r²SCAN and HSE06 run on CsRe(H3PO4)(HPO4)2 (P-1) finished: static k value = 6.2
r²SCAN+rVV10 and r²SCAN run on MoO2Cl2·H2O (No. 31) finished: effective LO phonon energy ħω_LO = 59 meV
r²SCAN run on β-tungsten finished: vibrational free energy at 50 K = 29 meV/atom, vibrational free energy at 100 K = 25 meV/atom, vibrational free energy at 200 K = 6 meV/atom, vibrational free energy at 298 K = -23 meV/atom, vibrational free energy at 600 K = -159 meV/atom, vibrational free energy at 1000 K = -397 meV/atom
r²SCAN run on CuAl2-type Ta2Ni, at 600 K finished: frequency ω at which the normalized cumulative κL reaches 50% = 74 cm-1, frequency ω at which the normalized cumulative κL reaches 90% = 214 cm-1